Computed values

compound & symmetry & case & method & remark & result \\
\hline
MoHfS₃Te & No. 156 & biaxially strained by +1.6% in the (0001) plane & rVV10 & - & average volume per atom 23 Å³ per atom \\
NaSr2SbO & P4/mmm & - & ωB97X & - & computed bandgap energy 5.1 eV \\
Cu₂LuLaO₂Se₂ & No. 99 & - & PBEsol+U & - & one-third of the trace of the high-frequency dielectric tensor 8.057; static refractive index n(0) averaged over directions 2.838 \\
Sr₃Se₂Te & No. 164 & - & PET-OMat-S+D3(BJ) (machine-learned potential) & - & G_VRH 26.73 GPa; Hill-averaged Young's modulus 66.01 GPa; elastic constant C11 74.20 GPa; elastic constant C12 21.08 GPa; elastic constant C13 28.93 GPa; elastic constant C33 67.29 GPa \\
Sc₈Si₅C & No. 82 & - & PBEsol & - & DOS within ~0.4 eV of EF 0.503 states/eV per atom \\
BaMgIn3 & I-4m2 & - & HSE06 & - & lowest Γ-point phonon frequency excluding acoustic modes (imaginary reported as negative) 48.62 1/cm \\
SiGe₅P₈ & No. 9 & - & PBEsol & doubtful: the gap is so narrow that the bands may be crossed or inverted & computed direct gap Eg,dir 0.208 eV \\
Zn₂BaSi & No. 166 & in the unit cell of BaCu₂Si & PBEsol & - & bulk resistivity at room temperature 34 uOhm cm \\
WV₂HfN₄ & No. 25 & in the unit cell of HfNb₂WN₄ & PBEsol & - & computed bandgap energy 0.0 eV \\
MgCr2O5 & Cmcm & - & r2SCAN & without LO-TO splitting & maximum zone-center phonon frequency (no LO-TO splitting) 968 1/cm \\
YPtAuAg & I-4m2 & +1% uniaxial strain along [001] & r2SCAN+rVV10 & - & DOS within ~0.2 eV of EF 0.360 states/eV per atom; mean Fermi velocity ⟨vF⟩ 5.883 10⁵ m/s; energy relative to the unstrained structure 0.547 meV atom⁻¹; uniaxial stress (+ tensile, − compressive) 1.011 GPa \\
ZnW₆Si & No. 200 & - & PBEsol & - & average volume per atom 15 Å³ per atom \\
AlIrFeTa & No. 216 & - & PBEsol & - & formation enthalpy -0.6 eV per atom \\
CuPt₃ & No. 123 & - & PBEsol & - & DOS within ~0.4 eV of EF 1.223 states/eV per atom \\
Pb₂Fe & No. 69 & - & HSE06 & - & formation enthalpy 0.2 eV per atom \\
RhGeO₄ & No. 65 & [010] axis strained uniaxially by -1% & MACE-MPA-0 (machine-learned potential) & - & energy relative to the unstrained structure 1.126 meV atom⁻¹; uniaxial stress (+ tensile, − compressive) -3.501 GPa \\